Computed values

Calculations on AlH(CH$_{3}$)$_{2}$F(ads) + TiF$_{3}$(ads) → Al(CH$_{3}$)$_{2}$F(ads) + TiHF$_{3}$(ads) on Al-terminated γ-TiAl(110) with rev-vdW-DF2 (remark: this method puts whole depositions too far uphill) yield a reaction energy (each species adsorbed separately) of -0.61 eV.